Calculated properties

In6Al2Sb5PAs2 (Imm2) / vdW-DF3-opt2 (remark: doubtful: it includes the strain energy of another functional's geometry) / excess enthalpy over a mechanical mixture of Amm2 In3AlP3As and Amm2 In3AlSb3As: 18.95 meV atom⁻¹